r2SCAN meta-GGA run on diamond cubic Si, H interstitial, defect charge +1, local symmetry D3d finished: mean bond length d_H–Si from the defect H to its 2 nearest Si atoms (64-atom host supercell, 1×1×1 k-mesh) = 1.578 Å, total magnetic moment (spin contribution) = 0 μB
PBEsol at r2SCAN's lattice run on zircon-type HfSiO4, H interstitial, q = -1, point group C_2h finished: interatomic distance d_H–Si from the defect H, averaged over 2 adjacent Si atoms = 1.611 Å
PBEsol at r2SCAN's lattice run on β-Si3N4 (space group P63/m), vacancy of N next to interstitial H, charge +2, Cs symmetry finished: interatomic distance d_H–Si from the defect H, averaged over 2 adjacent Si atoms = 1.760 Å
r2SCAN meta-GGA run on 4H-SiC (space group P6_3mc, No. 186), H interstitial adjacent to substitutional O on the C site, 4H, q = -1, C1 defect symmetry finished: interatomic distance d_H–Si from the defect H, averaged over 2 adjacent Si atoms = 1.626 Å, shortest O–Si bond length at the defect = 1.625 Å, total magnetic moment (spin contribution) = 0 μB